Computed values

crystal & symmetry & case & theory & remark & result \\
\hline
ordered Mg$_{1.5}$Zn$_{0.5}$SiO$_4$ & Cm & - & DFT-HSE06 & - & average bond length from Mg to its 4 closest atoms 2.044 Å; average bond length from Zn to its 4 closest atoms 2.067 Å \\
ordered In$_{0.5}$Al$_{0.5}$P$_{0.75}$As$_{0.25}$ & P$\bar{4}$m2 & - & GFN1-xTB (tight binding) & without LO-TO splitting & highest optical phonon frequency at Γ 369 cm-1 \\
Al$_4$NP$_3$ & Amm2 & at p = 8 GPa & DFT-r2SCAN & - & a-axis lattice constant 3.575 Å; b 7.236 Å; cell parameter along the c axis 10.13 Å; volumetric mass density 2.723 g/cm^3; mean nearest-neighbor separation 2.101 Å; shortest Al–neighbor distance in the first coordination shell 1.932 Å \\
Si7C & Pmm2 & -1.2% uniaxial strain along [010] & PET-MAD-S 1.6 (machine-learned potential) & - & mean atomic volume 17.1 Å^3/atom \\
CdSiF$_6$ & Fm$\bar{3}$m & - & SevenNet-0 (machine-learned potential) & without LO-TO splitting & highest optical phonon frequency at Γ 674 cm-1 \\
Al5BiAs2Se3 & Pmm2 & - & DFT-r2SCAN & - & ΔE$_f$ -0.64 eV/atom \\
Mg3Be2CdTe6 & Cm & - & PET-OMat-S (machine-learned potential) & - & VRH shear modulus G 16.39 GPa; isotropic Young's modulus in the Voigt–Reuss–Hill (VRH) scheme 43.13 GPa; frequency of the highest optical mode at Γ in the computed cell 421.9 cm-1; ΔE$_{mix}$ vs. P31m Be$_5$CdTe$_6$ and P31m Mg$_5$CdTe$_6$ 40.40 meV/atom; Poisson's ratio ν$_H$ in the Hill approximation 0.316; longitudinal wave speed c$_L$ in a polycrystal 3.720 km s⁻¹ \\
LiNa2AgI4 & I-42m & - & DFT (LDA) & - & calculated bandgap energy 2.78 eV \\
TaAuCo & P6$_3$/mmc & - & DFT-r2SCAN & - & ΔE$_f$ 0.08 eV/atom \\
IrPd$_3$ & Pm$\bar{3}$m & - & SevenNet-0 (machine-learned potential) & - & lowest zone-centre optic mode frequency (negative when imaginary) 68.49 cm-1 \\
Cu10SnGe & C2/m & at 3 GPa & DFT-PBEsol & without LO-TO splitting & highest optical phonon frequency at Γ 255 cm-1 \\
MgMnPt4Au2N2 & I4/mmm & on the lattice of MgMnNi4Au2N2 & AM05 & - & net magnetic moment μ 0.34 μ_B/atom \\
CaPtAs$_2$O$_8$ & C2/m & - & DFT-HSE06 & - & calculated min. direct gap 3.503 eV \\
K$_2$MnF$_2$Cl$_4$ & I4/mmm & - & DFT-r2SCAN & - & electron band mass 1.08 mₑ \\
ZrGa$_2$Si & P4/mmm & constrained to the ZrGa$_2$Al lattice & MS-B86bl & doubtful & Fermi-surface average of v$_F$ 6.287 10⁵ m/s \\
MgYAuGa & F$\bar{4}$3m & under uniaxial strain of -1% in the [110] direction & DFT (LDA) & - & strain-induced change in total energy 0.602 meV/atom; applied uniaxial stress (σ > 0 for tension) -0.893 GPa \\
Mn$_2$CoAl & F$\bar{4}$3m & strained +4.5% in shear between [110] and [001] & DFT-r2SCAN & - & mean nearest-neighbor separation 2.492 Å; shortest Co–neighbor distance in the first coordination shell 2.482 Å; longest Co–X distance (X = first-shell neighbor) 2.639 Å \\
Zr2PdH2 & I4/mmm & - & DFT (LDA) & - & near-Fermi-level density of states (DOS, window half-width ≈ 0.2 eV) 0.682 states/eV per atom \\
NH$_4$At & Imm2 & under biaxial strain of -1% in the (001) plane & DFT-r2SCAN & - & ε$_{zz}$ (z normal to the (001) plane) 0.944 % \\
KAuCl2 & P63/mmc & - & DFT-r2SCAN & - & ΔE$_f$ -1.25 eV/atom \\
ordered LiIn$_{0.5}$Ga$_{0.5}$Se$_2$ & I$\bar{4}$ & under uniaxial strain of +2% in the [001] direction & DFT-HSE06 & - & calculated bandgap energy 2.85 eV \\
Cd$_5$MgS$_6$ & C2/m & - & DFT-PBEsol & - & ΔE$_f$ -0.71 eV/atom \\
InAl$_3$Ga$_2$N$_6$ & Cm & under biaxial strain of -1.5% in the (001) plane & DFT-r2SCAN & - & longest In–X distance (X = first-shell neighbor) 2.166 Å; ε$_{zz}$ (z normal to the (001) plane) 0.808 % \\
Li$_6$PO$_5$I & F$\bar{4}$3m & - & HLE16 & - & average electronic part of the relative permittivity 2.601; direction-averaged n(0) 1.613; birefringence (n$_e$ − n$_o$) 0.000 \\